Simulation summary

## low-density a-InGaZnO4 (ρ = 5.53 g/cm³), O vacancy holding two H (charge +1; as two H on metals; the missing O was bonded to 2 In, 1 Ga and 1 Zn; nearest metals Ga at 1.7 Å, Zn at 2.0 Å, In at 2.6 Å, In at 2.9 Å and Ga at 3.1 Å)
hybrid DFT (HSE06) results
remark: not checked against measurements; a learned potential made the glass; the structure isn't a minimum in HSE06
energy with respect to the mean of the two adjacent charge states (positive means this state is never stable): 2.00 eV